Simulation summary

formula & case & method & remark & result \\
\hline
α-In₂Se₃-type In₂S₃ bilayer with AcBbA BcCaB stacking and the fourfold-coordinated cations of both layers next to the interface & bottom-up stacking notation, uppercase anions & rev-vdW-DF2 with spin-orbit coupling & not checked against measurements; a layer's own planes slip at some shifts, so it may keep its form only by symmetry & vacuum-aligned VBM (top-side vacuum, at fractional distance 0.29 from Γ to M) -7.174 eV; layer 1 contribution to the VBM (layers counted from the bottom) 99 %; layer 2 contribution to the VBM (layers counted from the bottom) 1 %; CBM at Γ vs. vacuum (top surface) -6.278 eV; contribution of layer 1 from the bottom to the conduction band minimum 48 %; contribution of layer 2 from the bottom to the conduction band minimum 52 % \\
Ge-doped tetragonal Hf₀.₅Zr₀.₅O₂ (P42/nmc) with 6.25% of the cation sites substituted & in-plane lattice fixed to the polar phase's (111) plane at -3% biaxial strain, most stable orientation of this phase, one Hf₁₅Zr₁₅Ge₂O₆₄ special quasirandom structure & PBEsol & not checked against measurements; the tetragonal cell is distorted, and is tetragonal only on average & shortest lattice parameter of the pseudocubic cell 5.071 angstrom; intermediate pseudocubic lattice parameter 5.089 angstrom; longest pseudocubic lattice constant 5.256 angstrom \\